| Crystal | Symmetry | Method | Principal EFG component V_zz at the Pt site [×10²¹ V/m²] | Asymmetry parameter η of the Pt EFG tensor | Principal EFG component V_zz at the Ag site [×10²¹ V/m²] |
|---|---|---|---|---|---|
| AgPtPdFe | P4mm | DFT (r2SCAN) | 5.46 | 0.00 | -0.75 |